Calculated properties

We ran MACE-MPA-0 (machine-learned potential) on Ge3 Sn1 Te4 [R3̄m, No. 166] and found that its E_form is -0.15 eV atom⁻¹. We ran r²SCAN on Ca3Fe2PbO9 [P-3m1] and found that its E_form is -2.01 eV atom⁻¹. We ran AM05 on S3 Sn5 Te2 [C2/m, No. 12] and found that its E_form is -0.32 eV atom⁻¹. We ran optB86b-vdW on B2 Co1 Mn3 [Fmm2, No. 42] (remark: doubtful: it includes the strain energy of another functional's geometry) and found that its E_form is -0.32 eV atom⁻¹.